Calculated properties

Compound; Symmetry; Case; Method; Surface energy [J/m2]
Ba3V2Se8; R-3m; (01-15) surface, ending in 3 Se over Se; r²SCAN+rVV10; 0.38
calcium pyrotantalate(110) slab; C2/m; O-terminated, with O and Ca beneath; DFT-r2SCAN; 0.87